Computed values

1. Se2S (space group #5), under biaxial strain of -2% in the (001) plane: PBE+D3(BJ) (remark: doubtful) ⟨ε∞⟩ 15.22, long-wavelength refractive index n∞ averaged over polarisation directions 3.902
2. marcasite-type osmium diphosphide (space group #58), ε_[010] = +0.8%, uniaxial: PBE (remark: doubtful) ⟨ε∞⟩ 18.18, long-wavelength refractive index n∞ averaged over polarisation directions 4.264
3. K2TaVO6 (space group Fm-3m): PBEsol (remark: doubtful) ⟨ε∞⟩ 9.411, long-wavelength refractive index n∞ averaged over polarisation directions 3.068
4. Cs3Sb2I9 (space group P-3m1), +2.4% biaxial strain in the (0001) plane, other dimensions held: PBE ⟨ε∞⟩ 4.802, long-wavelength refractive index n∞ averaged over polarisation directions 2.191
5. ScInSe2Te (space group R3m): PBE+D3(BJ) (remark: doubtful) ⟨ε∞⟩ 13.69, long-wavelength refractive index n∞ averaged over polarisation directions 3.699
6. beta-gallium(III) nitride: PBE+D3(BJ) ⟨ε∞⟩ 6.109; vs expt.: electronic permittivity 5.35 (zinc blende, single crystal, 300 K)
7. InGaAl2N4 (space group I-4), at 5 GPa: r2SCAN ⟨ε∞⟩ 5.103
8. β-Mg3As2 (space group P-3m1), -2% biaxial strain in the (10-10) plane: PBEsol (remark: doubtful) ⟨ε∞⟩ 11.14, long-wavelength refractive index n∞ averaged over polarisation directions 3.338
9. perovskite barium zirconium sulfide (space group #62), under biaxial strain of +1% in the (100) plane: r2SCAN (remark: doubtful) ⟨ε∞⟩ 6.619, long-wavelength refractive index n∞ averaged over polarisation directions 2.573
10. MgZnO2 (space group R-3m), -2% uniaxial strain along [0001]: LDA ⟨ε∞⟩ 4.144, long-wavelength refractive index n∞ averaged over polarisation directions 2.036, double refraction (ne − no) -0.051
11. BP (boron phosphide) (space group #216), lattice parameters set to BAs values: r²SCAN+D3(BJ)-ATM ⟨ε∞⟩ 8.932, long-wavelength refractive index n∞ averaged over polarisation directions 2.989, double refraction (ne − no) 0.000; vs expt.: unstrained BP (F-43m): refractive index 3.251 (at 500 nm, 298 K); unstrained BP (zincblende, F-43m): electronic permittivity 8.6
12. CuAlSe2 (space group R-3m): r2SCAN ⟨ε∞⟩ 6.919, long-wavelength refractive index n∞ averaged over polarisation directions 2.630; vs expt.: CuAlSe2 (chalcopyrite, I-42d): electronic permittivity 6.3 (from refractive index squared), refractive index 2.6